SnGe7Pb4 [P3m1, trigonal] by DFT (LDA) (remark: doubtful: it includes the strain energy of another functional's geometry) → formation energy 0.26 eV/atom
ThCo3 [R-3m] by optB88-vdW → electronic density of states near the Fermi level (within about 0.4 eV) 1.454 states/eV per atom, spin polarization P close to the Fermi level -8.35 %, maximum atom-resolved spin moment 0.359 μB
TiTaCu2 [Fm-3m] by revPBE → formation energy 0.09 eV/atom
CuInO2 [P4mm, tetragonal], pressure: 6 GPa by WC → electronic density of states near the Fermi level (within about 0.2 eV) 0.278 states/eV per atom, mean Fermi velocity ⟨vF⟩ 5.903 10⁵ m/s
K2ClBr [P4/mmm, tetragonal], pressure: 3 GPa by RPBE → effective mass of electrons 0.44 mₑ
TiV4Mo [F-43m, cubic], under uniaxial strain of +1.6% in the [001] direction by CHGNet 0.3.0 (machine-learned potential) → strain energy per atom 0.904 meV per atom, uniaxial tensile stress (negative in compression) 1.217 GPa
GeSSe [Pc, monoclinic] by DFT (LDA) → calculated E_gap 1.71 eV
10H-SiC [P3m1, trigonal] by DFT (PBE) → effective mass of electrons 0.49 mₑ; vs measured: SiC (alpha, wurtzite, P63mc): electron mass = 0.6 m_e (300 K)